ordered OsGe₀.₂₅Si₀.₇₅ (space group R3) (+1.5% equibiaxial strain in (112̄0)) was studied in mBJ (remark: doubtful), where its conduction-band effective mass equals 1.60 mₑ. Within LDA, M'-O₄TaY (space group P2/c) (-3% equibiaxial strain in (100)) is found to have a conduction-band effective mass of 1.52 mₑ. Al₂As₃In₄P₃ (space group Pmm2) was studied in r²SCAN+D3(BJ), where its conduction-band effective mass equals 0.10 mₑ. Within GFN1-xTB (tight binding), ordered Ge₀.₄Si₀.₆ (space group C2/m) (+2.4% (001) biaxial strain, out-of-plane dimension fixed) (remark: doubtful) is found to have a conduction-band effective mass of 0.32 mₑ. Within WC, Sr3Hf2SnO9 (space group P-3m1) (+1.6% biaxial strain in the (0001) plane, other dimensions held) is found to have a conduction-band effective mass of 0.38 mₑ. ZrTiO4 (space group Pmn21) (+2% biaxial strain in the (001) plane, other dimensions held) was studied in PBE, where its conduction-band effective mass equals 1.01 mₑ. GeO₈TiZr₂ (space group Cm) (+3% equibiaxial strain in (100)) was studied in r2SCAN, where its conduction-band effective mass equals 1.39 mₑ. Within LAK, AlIn₂N₅Sc₂ (space group R3m) (under uniaxial strain of -1.5% in the [0001] direction) is found to have a conduction-band effective mass of 0.53 mₑ. CaO₆SrZr₂ (space group Imm2) was studied in PBE, where its conduction-band effective mass equals 0.72 mₑ. Within r²SCAN+D3(BJ), O₄Ru (space group C2/c) (P = 8 GPa) is found to have a conduction-band effective mass of 1.86 mₑ. Within SCAN, a 2D slab of ordered InTe₀.₅Se₀.₅ (in-plane strain: +2%, biaxial) is found to have a conduction-band effective mass of 0.44 mₑ. Within r2SCAN, Al₂LaO₆Y (space group P4/mmm) is found to have a conduction-band effective mass of 0.51 mₑ. Within PBE, GeO₆Si₂ (space group C2) (under uniaxial strain of +1% in the [010] direction) is found to have a conduction-band effective mass of 0.55 mₑ. O₄SiTi (space group I4̄) was studied in revPBE (remark: doubtful), where its conduction-band effective mass equals 4.03 mₑ. Within PBE+D3(BJ), CsGaTe₂ (space group C2/c) (-1% equibiaxial strain in (010)) is found to have a conduction-band effective mass of 0.34 mₑ. Within r2SCAN, Ba2ScNbO6 (space group P4/mmm) (remark: doubtful) is found to have a conduction-band effective mass of 0.47 mₑ.